- zinc sulfide ZnS (space group F$\bar{4}$3m, cubic), V$_{\mathrm{Zn}}$-mediated Be$_{\mathrm{Zn}}$ diffusion, zinc-blende, q = -2: r²SCAN migration barrier for 3D percolation 1.66 eV, highest TS energy among impurity hops 1.66 eV
- bixbyite In2O3 (space group Ia-3), Zn on In's site next to a vacancy of In: r²SCAN E$_{b}$ for Zn$_{\mathrm{In}}$ (q = -1) + V$_{\mathrm{In}}$ (q = 0) ⇌ (Zn$_{\mathrm{In}}$–V$_{\mathrm{In}}$) (q = -1) (positive means attraction) 0.48 eV
- Ca$_{11}$Si$_{4}$O$_{18}$S (space group I4/mmm, tetragonal), (101) surface, outermost layer Ca, subsurface 2 O, from the bulk band edges: r²SCAN electron affinity χ 1.14 eV
- intermetallic Mg$_{3}$Ta$_{2}$Al$_{18}$ (space group Fd$\bar{3}$m, cubic), (111) surface, outermost layer Mg, subsurface 3 Al: r²SCAN E$_{vac}$ − E$_{F}$ 4.17 eV